Crystal; Symmetry; System; Functional; Remark; Result
FeMn₃O₈; #186; -; r2SCAN+U; -; "manganese electric field gradient (Vzz) -1.71 ×10²¹ V/m²; EFG asymmetry (Mn) 1; absolute value of the nuclear quadrupole coupling constant of manganese 13.7 MHz; highest nuclear quadrupole resonance frequency of manganese 3.62 MHz; iron electric field gradient (Vzz) -3.72 ×10²¹ V/m²; EFG asymmetry (Fe) 0.00"
Au₅MgSr; #119; -; r2SCAN meta-GGA; -; average volume per atom 20.2 Å³ per atom
La₃Sn₂; #127; -; r2SCAN meta-GGA; -; Fermi-level density of states g(EF) in the presence of SOC 0.47 per eV per atom
Fe2V2O7; C2/m; -; r2SCAN+U; -; "mh* along b 4.3 mₑ; mh* along a 6.2 mₑ"
CH₂CoO₃; #148; -; HSE06 hybrid DFT; -; calculated band gap 4.39 eV
DyPaSe₄; #12; -; r2SCAN+rVV10; -; "me*[010] 2.9 mₑ; electron m* at 2° relative to the c axis 7.6 mₑ"
CCoNa₃O₇P; #4; -; r2SCAN+U; -; "E_hull 0.0 meV per atom; crystallographic density Dx 3.14 g cm⁻³"
Np₂O₂S; #164; Mössbauer hyperfine parameters of 237Np; r2SCAN meta-GGA; -; Np isomer shift relative to NpAl₂ 22 mm/s
Br₈Pb₃Sr; #166; -; r2SCAN shifted to the HSE06 gap + spin-orbit coupling; -; "direct absorption onset at α = 1 μm⁻¹ 3.30 eV; calculated onset–gap separation (E_onset − E_gap) 0.20 eV; direct absorption onset at α = 10 μm⁻¹ 3.63 eV; direct optical absorption coefficient α at λ = 589 nm 0.00 per μm; ideal solar cell efficiency for a 0.5 μm thick absorber with direct absorption only 2.1 %"
KCuPuCl6; P-1; -; r2SCAN+U+rVV10; -; "occupied Pu 5f band center relative to the Fermi level -1.82 eV; Cl 3p orbital occupancy per atom 5.4; occupied Cl 3p band center relative to the Fermi level -3.22 eV"
Ca₅GeZn₄; #123; -; r2SCAN meta-GGA; -; "modulus of rigidity 23.6 GPa; elastic modulus 59.0 GPa; Poisson's ratio (μ) 0.25; crystallographic density Dx 3.67 g cm⁻³; bulk modulus 38.9 GPa; elastic anisotropy (universal index) 1.3"
CaLaRh₄Sn₂; #187; -; r2SCAN meta-GGA; -; "reflectivity at 450 nm 51 %; reflectivity at 550 nm 54 %; reflectivity at 633 nm 57 %; reflectivity at 650 nm 58 %"
ZrTaZn4; F-43m; -; r2SCAN meta-GGA; -; "avg. Bader vol. (Zr) 15.1 Å^3; avg. Bader vol. (Ta) 19.4 Å^3; avg. Bader vol. (Zn) 14.7 Å^3"
Cu₃Pt₂Zn₈; #12; -; r2SCAN meta-GGA; -; "avg. Bader vol. (Pt) 21.4 Å^3; avg. Bader vol. (Cu) 13.1 Å^3; avg. Bader vol. (Zn) 13.7 Å^3"
Ge₂Ni; #12; -; r2SCAN meta-GGA; -; Ni–Ge nearest-neighbor distance 2.41 Å
Cu₂Se₃Ti; #12; -; r2SCAN meta-GGA; -; electron effective mass m* 1.20 mₑ
Ag5AsSe4Cl2; Amm2; -; r2SCAN+rVV10; -; "As–Se nearest-neighbor distance 2.35 Å; Ag–Se nearest-neighbor distance 2.59 Å; Ag–Cl nearest-neighbor distance 2.62 Å"
YScNpO6; P-31c; -; r2SCAN meta-GGA; -; "E(VB) − E(VB−1) in the spin channel of the valence-band maximum 0.00 eV; magnitude of the VBM offset between spin channels 0.63 eV"
MgPd4Sb2; P4/mmm; 121Sb Mössbauer spectrum; r2SCAN meta-GGA; -; mean isomer shift δ with respect to InSb 1.86 mm/s
ordered YTe₀.₅Se₀.₅; #160; -; r2SCAN+rVV10; metallic, and in good metals electrons carry most of the heat; "K/G 1.73; compressional wave velocity 4.71 km s⁻¹; transverse elastic wave velocity vt 2.69 km s⁻¹; Debye-averaged speed of sound 2.99 km s⁻¹; Debye temperature 299 K; amorphous limit of the lattice thermal conductivity 0.64 W/(m·K)"
Ru₂ScV; #123; -; r2SCAN meta-GGA; -; "imaginary dielectric function ε2 (interband only) at 3 eV 21; imaginary dielectric function ε2 (interband only) at 5 eV 15"
C₁₈H₁₈N₂O; #2; -; r2SCAN+rVV10; -; "electron effective mass at 7° from the a axis 2.5 mₑ; electron mass 20° off the [011] direction 5.2 mₑ; electron mass 11° off the [01−1] direction 15 mₑ"
In₂₁Pd₁₀Th₄; #12; -; r2SCAN meta-GGA; -; "Th-6d N(EF) per eV per Th atom 0.58; Th-5f N(EF) per eV per Th atom 0.21; Pd-4d N(EF) per eV per Pd atom 0.15; In-5s N(EF) per eV per In atom 0.046; In-5p N(EF) per eV per In atom 0.19"
La2InBi; Cmcm; -; r2SCAN+rVV10; -; "unscreened Drude plasma energy 1.80 eV; smallest principal Drude plasma energy ħω_p 0.79 eV; lowest bulk plasmon energy 11.41 eV; solar absorptance of an opaque sample 57 %; visible light transmittance of a 10 nm film 32 %; width of the hyperbolic frequency range 0.00 eV"